Calculated properties

Q: What does rev-vdW-DF2 give for Mo(NMe2)4 adsorbed on bare W(110) (molecular adsorption, coverage 0.88 nm⁻²) (remark: partly dissociated, with a bond stretched by over 18%; at best metastable, as a reacted form is lower in r2SCAN+rVV10)?
A: The shortest Mo_ads–W_surf bond distance is 2.62 angstrom.